First-principles data

Q: What does HSE06 hybrid DFT give for BaSnS3 (No. 62)?
A: The minimum vertical separation between the two lowest conduction bands near the CBM (HSE06, up to 5 eV) is 0.00 eV.

Q: What does HSE06 hybrid DFT give for orthorhombic Ba2SiO4 (Pnma)?
A: The minimum vertical separation between the two lowest conduction bands near the CBM (HSE06, up to 5 eV) is 0.09 eV.

Q: What does HSE06 hybrid DFT give for Cd2Ge2AsP3 (C2)?
A: The minimum vertical separation between the two lowest conduction bands near the CBM (HSE06, up to 5 eV) is 0.52 eV.

Task: estimate the HSE06 hybrid DFT result for CdGa2O4 (No. 62).
Answer: minimum vertical separation between the two lowest conduction bands near the CBM (HSE06, up to 5 eV) 2.25 eV